Computed values

DFT-PBEsol gives BCo in P63/mmc a Debye temperature from elastic constants of 744.0 K. Experiment gives BCo (Pnma) a Debye temperature of 696 K (calorimetric, low-temperature specific heat).

DFT-PBEsol predicts that MgCd2STe2 in I-4m2 has a Debye temperature from elastic constants of 178.9 K.